compound, space group, method, calculated band gap E_g [eV], experimental value
Ru2IrAg, Pmm2, DFT-LDA, 0.00, -
β-quartz SiO2, -, optB88-vdW, 5.53, "SiO2 (amorphous, fused silica): band gap 8.9 eV"